formula & system & theory & kinetic energy of the GeH2 along the normal (at 14.8 fs) [eV] & kinetic energy of the GeH2 along the normal (at 29.8 fs) [eV] & kinetic energy of the GeH2 along the normal (at 49.3 fs) [eV] & kinetic energy of the GeH2 along the normal (at 80.8 fs) [eV] & kinetic energy of the GeH2 along the normal (at 137.8 fs) [eV] & kinetic energy of the GeH2 along the normal (at 223.3 fs) [eV] \\
\hline
slab of Si₀.₅Ge₀.₅(100)-(2×1) with each dimer atom capped by a single H and HF subsequently added at an areal density of 2.4 nm⁻² & recoil ejection of GeH2 from the surface, kick along the outward normal to the group GeH2 as a whole, which has 1 Ge-Si and 1 Ge-Ge bonds to the surface and whose Ge lies 2.98 Å below the highest atom, 1.22 nm² cell at 0 K, one trajectory after a recoil of 5.64 eV & r2SCAN molecular dynamics & 4.74 & 3.23 & 1.67 & 0.54 & 0.20 & 0.11 \\